{"formula": "β-Si3N4(0001) surface terminated with 6.0 F and 6.0 NH per nm²", "case": "etch step (*N)2SiF2 + Cl(g) → (*N)SiClF2 + *N• (Cl• breaking the Si-N back bond, from the Si side; once the site has reacted with 1 HF; the site also has a dative bond to *NH2), in-plane supercell area: 1.50 nm2", "xc": "r2SCAN+rVV10", "remark": "the saddle covers only a later part of the step; the saddle may be that of another motion; without the halogen atom's spin-orbit coupling", "ΔZPE of the transition state relative to the separated reactants [eV]": -0.01}